Simulation summary

Within r2SCAN on HSE06 geometries, the B_Al–V_Al complex in aluminium nitride (AlN) (charge -1, spin 1, about C1 symmetry, nucleus: Al with 4 N at 1.87 to 1.95 Å, 1.95 Å from the atom with the most spin) (remark: the sign means little, as η is near 1) is found to have an aluminum-27 nuclear quadrupole coupling eQV_zz/h of 5.51 MHz.

Mn_Al in α-aluminum(III) oxide (space group R-3c) (charge +1, spin 3/2, about C3 symmetry, nucleus: Al with 6 O at 1.84 to 2.02 Å, 3.57 Å from the atom with the most spin, mean of 3 alike) was studied in PBEsol on HSE06 geometries, where its aluminum-27 nuclear quadrupole coupling eQV_zz/h equals 3.00 MHz and its net spin within the atom's Voronoi cell equals 0.003 electrons.